Q: What does r²SCAN give for VBiBa2O6 in Cmc21?
A: The DOS effective mass m_d* of the conduction band is 2.5 m₀, the effective conduction band density of states (300 K) is 1e+20 cm^-3, the energy difference between the first and second conduction bands is 0.15 eV, the hole eff. mass is 5.0 m₀, the m_h* (DOS) is 6.9 m₀ and the effective DOS N_v (T = 300 K) is 4.5e+20 cm^-3.

Task: estimate the r2SCAN+rVV10 result for MgNa6Br8 in Fm-3m.
Answer: DOS effective mass m_d* of the conduction band 0.33 m₀, effective conduction band density of states (300 K) 4.9e+18 cm^-3, energy difference between the first and second conduction bands 1.22 eV, hole eff. mass 3.0 m₀, m_h* (DOS) 9.0 m₀ and effective DOS N_v (T = 300 K) 6.7e+20 cm^-3

Task: estimate the r²SCAN result for SnMgCu2Se4 in Pmn21.
Answer: DOS effective mass m_d* of the conduction band 0.090 m₀, effective conduction band density of states (300 K) 6.7e+17 cm^-3, energy difference between the first and second conduction bands 0.52 eV, hole eff. mass 0.91 m₀, m_h* (DOS) 1.3 m₀ and effective DOS N_v (T = 300 K) 3.7e+19 cm^-3

Task: estimate the r²SCAN result for Mg6SiO8 in Fm-3m.
Answer: DOS effective mass m_d* of the conduction band 0.40 m₀, effective conduction band density of states (300 K) 6.2e+18 cm^-3, energy difference between the first and second conduction bands 3.33 eV, hole eff. mass 3.6 m₀, m_h* (DOS) 14 m₀ and effective DOS N_v (T = 300 K) 1.3e+21 cm^-3

Q: What does r2SCAN+rVV10 give for SiS2-type BeBr2?
A: The DOS effective mass m_d* of the conduction band is 0.55 m₀, the effective conduction band density of states (300 K) is 1e+19 cm^-3, the energy difference between the first and second conduction bands is 0.12 eV, the hole eff. mass is 3.2 m₀, the m_h* (DOS) is 5.4 m₀ and the effective DOS N_v (T = 300 K) is 3.1e+20 cm^-3.

Q: What does r²SCAN give for HfCrKS4 in P2/m?
A: The DOS effective mass m_d* of the conduction band is 2.5 m₀, the effective conduction band density of states (300 K) is 9.9e+19 cm^-3, the energy offset of the next same-spin conduction band is 0.04 eV, the hole eff. mass is 0.84 m₀, the m_h* (DOS) is 1.9 m₀ and the effective DOS N_v (T = 300 K) is 6.6e+19 cm^-3.

Q: What does r2SCAN+rVV10 give for NaSbTeS in R3m?
A: The DOS effective mass m_d* of the conduction band is 0.32 m₀, the effective conduction band density of states (300 K) is 4.5e+18 cm^-3, the energy difference between the first and second conduction bands is 0.69 eV, the hole eff. mass is 0.72 m₀, the m_h* (DOS) is 3.9 m₀ and the effective DOS N_v (T = 300 K) is 1.9e+20 cm^-3.

Q: What does r²SCAN give for CsPuO2(CO3) in P63/mmc?
A: The DOS effective mass m_d* of the conduction band is 13 m₀, the effective conduction band density of states (300 K) is 1.2e+21 cm^-3, the energy offset of the next same-spin conduction band is 0.00 eV, the hole eff. mass is 43 m₀, the m_h* (DOS) is 27 m₀ and the effective DOS N_v (T = 300 K) is 3.6e+21 cm^-3.